Computed values

crystal	system	functional	remark	quadrupole coupling C_Q of ¹⁷O [MHz]
amorphous InGaZnO4 with a low mass density of 5.24 g cm⁻³	O atom (bonded to 1 In and 2 Zn; 3.84 Å from the defect) at an O vacancy (charge 0; the missing O was bonded to 1 In, 1 Ga and 1 Zn; nearest metals Ga at 1.5 Å, In at 1.9 Å, Zn at 3.0 Å, Zn at 3.4 Å and Zn at 3.7 Å)	LAK on r²SCAN geometries	such values missed their lab check; a learned potential made the glass	5.12